Computed values

ωB97X-D3(BJ) predicts that gaseous PCl2(NiPr2)⁺ (doublet, cation of: dichloro(diisopropylamino)phosphine) (remark: the ion is at best metastable) has a smallest phosphorus–chlorine internuclear separation (central atom to ligand) of 1.977 Å, a longest centre–ligand distance r_max(P–Cl) of 1.989 Å, a R_P–N of 1.638 Å, a bond angle ∠(Cl–P–Cl) of 106 °, a smallest Cl–P–N valence angle of 109 ° and a widest Cl–P–N angle of 111 °.